Calculated properties

Compound & Space group & Case & lab value & Functional & Remark & E$_{vac}$ − E$_{CBM}$ [eV] \\
\hline
In2PAs & I-42d & (110) surface, 4.2 Å film & - & PBE+D3(BJ) & - & 3.43 \\
ordered Sc$_{0.5}$Ga$_{0.5}$N & No. 227 & (001) slab, 8.7 Å film & - & GGA-PBEsol & - & 2.96 \\
InGaO$_{3}$ & No. 148 & (0001) slab, 9.5 Å film & - & GGA-PBEsol & - & 4.70 \\
Rb2BrI & P4/mmm & (110) surface, 17.7 Å film & - & PBE+D4 & - & 1.63 \\
ordered In$_{0.25}$Ga$_{0.25}$Al$_{0.5}$N & No. 82 & (100) slab, 6.9 Å film & - & GGA-PBE & - & 4.56 \\
ordered Sc$_{0.5}$In$_{0.25}$Al$_{0.25}$N & No. 12 & (010) slab, 6.4 Å film & - & GGA-PBE & - & 3.44 \\
rock-salt AgCl & Fm-3m & (001) surface, 16.8 Å film & AgCl (Fm-3m): electron affinity = 3 eV & GGA-PBE & - & 4.52 \\
diamond-cubic Ge & Fd-3m & (111) surface, 19.5 Å film, hydrogen-capped & - & r²SCAN & - & 3.81 \\
SnO & - & 2D sheet & - & HSE & - & 2.05 \\
4H-SiC & P63mc & (10-10) surface, 5.4 Å film, hydrogen-capped & - & GGA-PBE & - & 1.94 \\
β-Si3N4 & P63/m & (0001) surface, 5.9 Å film & Si3N4 (amorphous): electron affinity = 2.1 eV & GGA-PBE & - & 3.88 \\
Ga6TeSe5 & - & sheet & - & HSEsol & doubtful & 3.25 \\
stishovite (SiO2) & P42/mnm & (110) surface, 14.8 Å film & SiO2 (amorphous): electron affinity = 0.9 eV (300 K, approximate) & GGA-PBEsol & - & 4.00 \\
anatase HfO$_{2}$ & - & (001) slab, 7.9 Å film & HfO2 (phase not stated): electron affinity = 2.7 eV & GGA-PBE & - & 2.24 \\
cristobalite-type GeO$_{2}$ & No. 92 & (001) slab, 7.3 Å film & - & GGA-PBEsol & - & 6.02 \\
In$_{3}$PAsSb & No. 8 & (010) slab, 8.9 Å film & - & GGA-PBE & - & 3.97 \\
brizziite (NaSbO$_{3}$) & - & (11$\bar{2}$0) slab, 8.0 Å film & - & HSE06@PBE & - & 4.54 \\
CuPt-ordered InGaSb2 & R3m & (11-20) surface, 6.8 Å film & - & HSE & - & 4.29 \\
Sb$_{2}$S$_{3}$ & No. 166 & 2D sheet, 3 layers & - & rev-vdW-DF2 & - & 5.40 \\
pyrite-type CdSe$_{2}$ & No. 205 & (001) slab, 6.7 Å film & - & PBE0@PBE & - & 3.70 \\
ordered Sb$_{2}$Se$_{2.5}$S$_{0.5}$ & - & 2D sheet & - & PBE+D3 & - & 4.70 \\
GeBi2Te4 & R3m & sheet, 1 layer & - & rVV10 & doubtful & 4.94 \\
Cs$_{2}$Te & No. 62 & (001) slab, 11.4 Å film & Cs2Te (Pnma): electron affinity = 0.2 eV & GGA-PBEsol & - & 1.29 \\
wurtzite ZnSe & - & (11$\bar{2}$0) slab, 6.1 Å film & ZnSe (F-43m): electron affinity = 4.1 eV & GGA-PBEsol & - & 3.45 \\